| formula | space group | case | functional | result |
|---|---|---|---|---|
| Al2Mn3B2 | Cmmm, No. 65 | antiferromagnetic order between adjacent (100) planes | r2SCAN | cell volume per atom 10.3 Å³ per atom |
| Cd2Ge3O8 | C2/m, No. 12 | uniaxial strain ∥ [100]: -2.4% | CHGNet 0.3.0 (machine-learned potential) | cell volume per atom 11.8 Å³ per atom |
| TiOF | P41212, No. 92 | - | LDA | magnetic moment per atom 0.31 Bohr magnetons per atom |
| Si5C3 | P-4m2, No. 115 | in the unit cell of Ge5C3 | r2SCAN | average nearest-neighbour interatomic distance 2.096 Å; first-shell ⟨d⟩ at the Si site 2.240 Å |